DFT results

| Formula | Space group | Functional | Result |
|---|---|---|---|
| CaGa2(SeO3)4 | P-1, no. 2 | r²SCAN | 2p orbital population per O atom (occupied states) 4.9; mean energy of the filled oxygen 2p states measured from the valence band edge -2.70 eV |
| Sr2MnPt4Ge3 | P-4m2, no. 115 | r²SCAN | 3d orbital population per Mn atom (occupied states) 5.5; DOS-weighted average of E − EF over occupied Mn 3d states -3.40 eV; 5d orbital population per Pt atom (occupied states) 9.1; DOS-weighted average of E − EF over occupied Pt 5d states -3.72 eV; 4s orbital population per Ge atom (occupied states) 1.6; DOS-weighted average of E − EF over occupied Ge 4s states -9.11 eV |
| Rb2KNpCl6 | P2_1/c, no. 14 | r2SCAN+U | 4p orbital population per Rb atom (occupied states) 6.0; mean energy of the filled rubidium 4p states measured from the valence band edge -10.64 eV; 3p orbital population per K atom (occupied states) 6.0; mean energy of the filled potassium 3p states measured from the valence band edge -13.22 eV; 6d orbital population per Np atom (occupied states) 1.7; 5f orbital population per Np atom (occupied states) 4.2 |
| Sr2Au3Ga6 | P-62m | r²SCAN | 5d orbital population per Au atom (occupied states) 9.6; DOS-weighted average of E − EF over occupied Au 5d states -5.15 eV; 4s orbital population per Ga atom (occupied states) 1.3; DOS-weighted average of E − EF over occupied Ga 4s states -6.12 eV; 4p orbital population per Ga atom (occupied states) 2.3; DOS-weighted average of E − EF over occupied Ga 4p states -3.14 eV |